Computed values

C₂₈H₂₈N₄O₂S₂ (space group P1̄); r²SCAN+rVV10; band gap pressure coefficient -6.3 meV/GPa; calculated band gap volume deformation potential 0.07 eV; calculated hydrostatic deformation potential of the lowest direct gap (dE/d ln V) -0.03 eV; bulk modulus 11.1 GPa
Rb₃La₃PaSe₈ (space group R3̄m); r²SCAN+rVV10; band gap pressure coefficient -64.9 meV/GPa; calculated band gap volume deformation potential 2.00 eV; calculated hydrostatic deformation potential of the lowest direct gap (dE/d ln V) 1.99 eV; d ln M/d ln V 0.10; bulk modulus 30.8 GPa
C₁₄H₂₀CoSi₂ (space group P2₁); r²SCAN+rVV10; band gap pressure coefficient -4.5 meV/GPa; calculated band gap volume deformation potential 0.05 eV; calculated hydrostatic deformation potential of the lowest direct gap (dE/d ln V) 0.05 eV; bulk modulus 10.5 GPa
KCdIrCl₆ (space group P312); r²SCAN+rVV10; band gap pressure coefficient -30.1 meV/GPa; calculated band gap volume deformation potential 0.58 eV; calculated hydrostatic deformation potential of the lowest direct gap (dE/d ln V) 0.36 eV; bulk modulus 19.4 GPa
Rb₃ScSb₂Te₆ (space group C2/m); r²SCAN+rVV10; band gap pressure coefficient 37.7 meV/GPa; calculated band gap volume deformation potential -1.20 eV; bulk modulus 31.8 GPa
LaAgW₂O₈ (space group P1̄); DFT (r2SCAN); band gap pressure coefficient -44.2 meV/GPa; calculated band gap volume deformation potential 2.77 eV; calculated hydrostatic deformation potential of the lowest direct gap (dE/d ln V) 2.77 eV; bulk modulus 62.7 GPa
Ba₃Ca₃As₄P₂ (space group P6̄2m); r²SCAN+rVV10; band gap pressure coefficient -2.5 meV/GPa; calculated band gap volume deformation potential 0.11 eV; calculated hydrostatic deformation potential of the lowest direct gap (dE/d ln V) 1.84 eV; bulk modulus 44.6 GPa
YAgSnTe3 (space group P21/m); r²SCAN+rVV10; band gap pressure coefficient -75.8 meV/GPa; calculated band gap volume deformation potential 3.16 eV; calculated hydrostatic deformation potential of the lowest direct gap (dE/d ln V) 2.30 eV; bulk modulus 41.7 GPa
CaZrO₃ (space group P4mm); DFT (r2SCAN); band gap pressure coefficient -2.1 meV/GPa; calculated band gap volume deformation potential 0.24 eV; calculated hydrostatic deformation potential of the lowest direct gap (dE/d ln V) 1.95 eV; bulk modulus 117 GPa [experimental value: CaZrO3 (Pnma): bulk modulus 154 GPa]
BiRuF₆ (space group R3̄); DFT (r2SCAN); band gap pressure coefficient -29.2 meV/GPa; calculated band gap volume deformation potential 0.58 eV; calculated hydrostatic deformation potential of the lowest direct gap (dE/d ln V) 0.58 eV; d ln M/d ln V 0.10; bulk modulus 20.0 GPa
C14H9Cu2N5S2 (space group P21); r²SCAN+rVV10; band gap pressure coefficient -2.7 meV/GPa; calculated band gap volume deformation potential 0.05 eV; bulk modulus 20.2 GPa
LiMnO₄ (space group Cmcm); DFT (r2SCAN); band gap pressure coefficient -32.7 meV/GPa; calculated band gap volume deformation potential 0.97 eV; calculated hydrostatic deformation potential of the lowest direct gap (dE/d ln V) 1.41 eV; bulk modulus 29.8 GPa
Sr₂PdHfO₆ (space group P2₁/c); DFT (r2SCAN); band gap pressure coefficient 23.3 meV/GPa; calculated band gap volume deformation potential -4.03 eV; calculated hydrostatic deformation potential of the lowest direct gap (dE/d ln V) -3.99 eV; bulk modulus 173 GPa
Mg₃VO₄ (space group P2/c); r²SCAN+U; band gap pressure coefficient 39.9 meV/GPa; calculated band gap volume deformation potential -6.83 eV; calculated hydrostatic deformation potential of the lowest direct gap (dE/d ln V) -6.83 eV; d ln M/d ln V 0.19; bulk modulus 171 GPa
Cd3PCl3 (space group P-3m1); r²SCAN+rVV10; band gap pressure coefficient 29.8 meV/GPa; calculated band gap volume deformation potential -1.24 eV; calculated hydrostatic deformation potential of the lowest direct gap (dE/d ln V) 0.46 eV; bulk modulus 41.8 GPa
RbErS2 (space group R-3m); r²SCAN+rVV10 (remark: 4f levels left out); band gap pressure coefficient -46.1 meV/GPa; calculated band gap volume deformation potential 2.34 eV; bulk modulus 50.7 GPa
BaSeO4 (space group Pnma); DFT (r2SCAN); band gap pressure coefficient 45.2 meV/GPa; calculated band gap volume deformation potential -2.32 eV; calculated hydrostatic deformation potential of the lowest direct gap (dE/d ln V) -2.03 eV; bulk modulus 51.3 GPa
Nb₁₂MoO₃₃ (space group P1); DFT (r2SCAN); band gap pressure coefficient 10.3 meV/GPa; calculated band gap volume deformation potential -1.75 eV; calculated hydrostatic deformation potential of the lowest direct gap (dE/d ln V) -1.72 eV; bulk modulus 170 GPa
Sr₂VS₄ (space group Pnn2); r²SCAN+rVV10; band gap pressure coefficient -19.1 meV/GPa; calculated band gap volume deformation potential 0.74 eV; calculated hydrostatic deformation potential of the lowest direct gap (dE/d ln V) 0.74 eV; d ln M/d ln V 0.11; bulk modulus 38.7 GPa
Rb₂CrH₅ (space group P4/mmm); DFT (r2SCAN); band gap pressure coefficient 24.3 meV/GPa; calculated band gap volume deformation potential -0.49 eV; calculated hydrostatic deformation potential of the lowest direct gap (dE/d ln V) -0.61 eV; d ln M/d ln V 0.09; bulk modulus 20.0 GPa
NdPS₄ (space group I4₁/acd); DFT (r2SCAN) (remark: 4f levels left out); band gap pressure coefficient 38.8 meV/GPa; calculated band gap volume deformation potential -1.55 eV; calculated hydrostatic deformation potential of the lowest direct gap (dE/d ln V) -1.65 eV; bulk modulus 39.8 GPa
Nb2O5 (space group P21/m); r²SCAN+rVV10; band gap pressure coefficient -63.5 meV/GPa; calculated band gap volume deformation potential 2.30 eV; calculated hydrostatic deformation potential of the lowest direct gap (dE/d ln V) 0.92 eV; bulk modulus 36.2 GPa
C5H16NO5P (space group P-1); r²SCAN+rVV10; band gap pressure coefficient 208 meV/GPa; calculated band gap volume deformation potential -2.76 eV; bulk modulus 13.2 GPa
Pr₂Br₅ (space group P2₁/m); r²SCAN+rVV10 (remark: 4f levels left out; 4f moments left out); band gap pressure coefficient -38.9 meV/GPa; calculated band gap volume deformation potential 1.08 eV; calculated hydrostatic deformation potential of the lowest direct gap (dE/d ln V) 0.20 eV; d ln M/d ln V 0.11; bulk modulus 27.8 GPa